Calculated properties

formula	case	functional	remark	Si 2p3/2 binding energy (referenced to the vacuum level of the adsorbate-free surface, calibrated to one measured line) [eV]
bare diamond(100), with symmetric dimers (2×1)	Si atom (in Cl3Si; bonded to 3 Cl, and to C of the surface) of reacted SiCl4 (split into Cl3Si (on C) and Cl (on C)), coverage 0.99 per nm²	PBEsol ΔSCF on r2SCAN+rVV10 geometries	its lab check passed, but had no case like this; other products may be lower	108.23
AlN(0001) with its top Al layer fully capped by OH and H2O in a 3:1 ratio	Si atom (bonded to 4 Cl, and to O of the surface) of intact adsorbed SiCl4, adsorbate coverage of 1.00 per nm²	r2SCAN ΔSCF on r2SCAN+rVV10 geometries	its lab check passed, but had no case like this; the slab has an unscreened polarization field; the surface is metastable, as it has a lower form; partly dissociated, with a bond stretched by over 18%; the slab's own field lowers the top's lines by roughly 0.55 eV against the substrate's; a bond of the surface opens	108.00